With r²SCAN, we obtain for FeTi2O5 [Cmcm] a formation enthalpy of -2.84 eV per atom. Calculations on GaAl2P3 [Cc, #9] with HSE06 yield a formation enthalpy of -0.66 eV per atom. With r²SCAN, we obtain for Tc3P [I-42m, #121] a formation enthalpy of -0.38 eV per atom. Calculations on Sn3Te4 [R-3m, #166] with vdW-DF3-opt2 yield a formation enthalpy of -0.23 eV per atom. With r²SCAN, we obtain for KYGeS4 [P21] a formation enthalpy of -1.46 eV per atom. Calculations on CaCdSn2As4 [I-4, #82] with r²SCAN+rVV10 yield a formation enthalpy of -0.35 eV per atom. Calculations on Sc5Se5S2 [C2/m, #12] with r²SCAN yield a formation enthalpy of -1.97 eV per atom. Calculations on La5Si3N9 [Cmce, #64] with r²SCAN yield a formation enthalpy of -1.59 eV per atom. Calculations on MnNi6Ge [Fm-3m, #225] with r²SCAN yield a formation enthalpy of -0.20 eV per atom. Calculations on Hf2CoAl8 [P4/mmm, #123] with r²SCAN yield a formation enthalpy of -0.43 eV per atom. Calculations on SrAl2SiO3N2 [P212121, #19] with HSE06 yield a formation enthalpy of -2.41 eV per atom. Calculations on CuGeAsSe [Pca21] with r²SCAN+rVV10 yield a formation enthalpy of -0.17 eV per atom. Calculations on TaFeP [Pnma, #62] with r²SCAN yield a formation enthalpy of -0.73 eV per atom. With r²SCAN+rVV10, we obtain for Ga4GeSb2Se [I-42m, #121] a formation enthalpy of -0.24 eV per atom. Calculations on HfZrB4 [Pmmm] with r²SCAN yield a formation enthalpy of -1.07 eV per atom. With rev-vdW-DF2, we obtain for Pt2Te3 [R-3m, #166] a formation enthalpy of -0.37 eV per atom.